- ZnTiN2 (zinc titanium nitride) (space group R-3m), (10-14) surface plane: r2SCAN meta-GGA surface energy σ 1.01 J m-2
- BaSr2RhO5 (011) (space group Immm): r2SCAN meta-GGA (remark: may be polar) surface energy σ 1.23 J m-2
- TlHo3Te2 (010) (space group Immm): r²SCAN+rVV10 surface energy σ 0.77 J m-2
- Mg(BF4)F (110) (space group C2/c): r2SCAN meta-GGA surface energy σ 0.28 J m-2
- Ag3SnTe3 (01-12) (space group R-3): r2SCAN meta-GGA surface energy σ 0.27 J m-2
- Nb5Mo (311) (space group C2/m): r2SCAN meta-GGA surface energy σ 2.35 J m-2
- Zr5Si4 (010) (space group Pnma): r2SCAN meta-GGA surface energy σ 1.67 J m-2
- double perovskite La2CoIrO6 (011): r2SCAN meta-GGA surface energy σ 1.34 J m-2